compound  space group  system  functional  remark  result
molybdenum dibromide dioxide (MoO₂Br₂)  -  Cl_{O} (site 2 of 2) in a sheet, 25% Cl substitution  DFT-PBE  -  total spin moment per cell 1 μB
In6PtGe2O9  Fm-3m  neutral O vacancy (14-fold site), 36-atom cell  DFT-PBE  doubtful  total spin moment per cell 0.109 μB; maximum spin magnetic moment on a single atom 0.004 μB
ZnSn3O4  I4mm  Ga substituting for Zn, 1 in 4  r²SCAN+rVV10  -  total spin moment per cell 1 μB; maximum spin magnetic moment on a single atom 0.114 μB
InPS₄  C2, #5  As_{S} (site 1 of 2), doped with 12.5% arsenic and biaxially strained by +0.75% in the (100) plane  DFT-PBEsol  -  total spin moment per cell 1 μB; maximum spin magnetic moment on a single atom 0.272 μB